We ran rev-vdW-DF2//r2SCAN+rVV10 on HBr on fluorinated rutile TiO2(110) (5.2 terminal F and 5.2 bridging F per nm²) (associative (non-dissociative) adsorption at 0.87 nm⁻²) (remark: not checked against measurements; depends on the slab's thickness; the surface is metastable, as it has a lower form) and found that its E_ad (negative values indicate attraction to the surface) is -0.17 eV. When OH on NH-terminated θ-TaN(0001), a complete NH layer occupying the next N sites (associative (non-dissociative) adsorption at 1.12 nm⁻²) is calculated with RPBE (remark: not checked against measurements; an idealized termination; at best metastable, as a reacted form is lower in r2SCAN+rVV10; a bond of the surface opens), the E_ad (negative values indicate attraction to the surface) is -1.91 eV. We ran rev-vdW-DF2//r2SCAN+rVV10 on F2 adsorbed on β-Si3N4(0001) with 6.0 F and 6.0 NH per nm² (coverage 0.67 per nm², intact) (remark: not checked against measurements; at best metastable, as a reacted form is lower in r2SCAN+rVV10) and found that its E_ad (negative values indicate attraction to the surface) is -0.15 eV. When Al(hfac)(CH3)2 adsorbed on Al-terminated θ-CuAl2(001) (hfac: hexafluoroacetylacetonate) is calculated with rev-vdW-DF2 (remark: this method missed its lab check), the adsorption energy, with more negative values meaning stronger binding is -2.50 eV and the ΔE_f (vs. Al(s), CH4(g), H2O(g), HF(g), H2(g)) is 6.66 eV. When atomic Cl adsorbed on bare TiC(100) (coverage 0.82 per nm²) is calculated with r2SCAN+rVV10 (remark: this method missed its lab check), the E_ad (negative values indicate attraction to the surface) is -2.73 eV and the binding energy relative to ½ Cl2 (negative = more stable than ½ Cl2) is -1.42 eV. We ran rev-vdW-DF2//r2SCAN+rVV10 on an adsorbed O atom on GaN(10-10) with every outermost Ga capped by one NH2 and every outermost N by one H (coverage of 1.01 nm⁻²) (remark: not checked against measurements; at best metastable, as a reacted form is lower in r2SCAN+rVV10) and found that its E_ad (negative values indicate attraction to the surface) is -3.20 eV and its binding energy relative to ½ O2 (negative = more stable than ½ O2) is -0.12 eV. When O3 on 4H-SiC(0001) terminated by one H atom per surface Si atom (associative (non-dissociative) adsorption at 1.02 nm⁻²) is calculated with rev-vdW-DF2//r2SCAN+rVV10 (remark: not checked against measurements; at best metastable, as a reacted form is lower in r2SCAN+rVV10), the E_ad (negative values indicate attraction to the surface) is -0.16 eV. We ran optB88-vdW//rev-vdW-DF2 on AlH3(N(CH3)3) adsorbed on Al/Ni-terminated NiAl(110) precovered with 1.2 iPr-amd per nm² (1.64 nm² cell, iPr-amd: N,N'-diisopropylacetamidinate) (remark: the same calculation in rev-vdW-DF2 missed its lab check on clean surfaces) and found that its adsorption energy, with more negative values meaning stronger binding is -1.68 eV. When Al(CH3CH(CH2)CH3)2(CH2CHCH2) adsorbed on Al/Rh-terminated RhAl(110) is calculated with RPBE//rev-vdW-DF2 (remark: the same calculation in rev-vdW-DF2 missed its lab check; a bond is so stretched that an adsorbate may be little more than its pieces), the adsorption energy, with more negative values meaning stronger binding is -0.82 eV and the formation energy relative to Al(s), CH4(g) and H2(g) is 9.31 eV. When SiMe3(NEt2) adsorbed on amorphous SiO2 with 2.1 OSiMe3 and 2.1 OH per nm² (associative (non-dissociative) adsorption at 0.69 nm⁻²) is calculated with rev-vdW-DF2//r2SCAN+rVV10 (remark: not checked against measurements; one small patch, and a learned potential made the glass; the surface is metastable, as it has a lower form), the E_ad (negative values indicate attraction to the surface) is -0.61 eV. When HF at the OH-terminated Si(111) surface, one OH per topmost Si (associative (non-dissociative) adsorption at 0.87 nm⁻²) is calculated with r2SCAN+rVV10 (remark: not checked against measurements; an idealized termination), the E_ad (negative values indicate attraction to the surface) is -0.80 eV. We ran HSE06-D3//r2SCAN+rVV10 on MeOH adsorbed on amorphous InGaZnO4 with 6.9 OH per nm² (associative (non-dissociative) adsorption at 0.86 nm⁻²) (remark: not checked against measurements; one small patch, and a learned potential made the glass; the surface is metastable, as it has a lower form; at best metastable, as a reacted form is lower in r2SCAN+rVV10) and found that its E_ad (negative values indicate attraction to the surface) is -0.90 eV. When CHCCHCHCCH on Mo(111) is calculated with optB88-vdW//rev-vdW-DF2 (remark: the same calculation in rev-vdW-DF2 missed its lab check), the adsorption energy, with more negative values meaning stronger binding is -6.81 eV and the energy of formation from CH4(g) and H2(g) is 4.42 eV. When HfCp(NMe2)3 adsorbed on bare monoclinic ZrO2(-111) (associative (non-dissociative) adsorption at 0.75 nm⁻²) is calculated with RPBE-D3//r2SCAN+rVV10 (remark: not checked against measurements), the E_ad (negative values indicate attraction to the surface) is -1.90 eV. We ran optB88-vdW//rev-vdW-DF2 on CH3I adsorbed on Si-terminated CoSi2(111) (remark: the same calculation in rev-vdW-DF2 missed its lab check) and found that its adsorption energy, with more negative values meaning stronger binding is -0.41 eV and its E_form (ref. CH4(g), HI(g), H2(g)) is 0.22 eV. We ran rev-vdW-DF2//r2SCAN+rVV10 on HfCp(NMe2)3 adsorbed on hydroxylated rutile SnO2(110), with 4.7 terminal OH and 4.7 bridging OH per nm² (coverage 0.78 per nm², intact) (remark: not checked against measurements; the gap nearly closes, so it's sensitive to the cell and method; depends on the slab's thickness; at best metastable, as a reacted form is lower in r2SCAN+rVV10) and found that its E_ad (negative values indicate attraction to the surface) is -0.83 eV.